First-principles data

cubic Sc$_2$O$_3$ [Ia$\bar{3}$, cubic], substitutional sodium impurity at the scandium site, on the 8a site with 6 O neighbours at a mean 2.12 Å by DD-RSH-CAM → distance from the Na atom to its nearest neighbour, O (charge +2) 2.14 Å, displacement of the Na atom from the lattice site (charge +2) 0.72 Å, distance from the Na atom to its nearest neighbour, O (charge 0) 2.30 Å, displacement of the Na atom from the lattice site (charge 0) 0.05 Å, distance from the Na atom to its nearest neighbour, O (charge -1) 2.27 Å, displacement of the Na atom from the lattice site (charge -1) 0.10 Å